DFT results

At the HSE06 hybrid DFT level, a Hf_Zn^{0} center in HfRhScZn (F-43m, no. 216) (vs. pure elements, 32 atoms/cell) (remark: doubtful: it includes the strain energy of another functional's geometry) shows an E_f of 2.3 eV.